Calculated properties

rev-vdW-DF2 predicts that the CH$_3$C(C)CHC(CH$_3$)CHO adsorbate on Ru(10$\bar{1}$1) has an adsorbate net charge from Bader charge analysis of -1.28 e, a change in work function due to adsorption of one adsorbate per 0.93 nm² of -0.88 eV and a highest adsorbate normal-mode frequency (harmonic approximation) of 3008 cm^-1.